Simulation summary

r2SCAN+rVV10 predicts that the (001) surface of AuTi2 (I4/mmm, #139) (d_slab = 22.3 Å) (remark: doubtful: it includes the strain energy of another functional's geometry) has an E_surf of 3.15 J m⁻².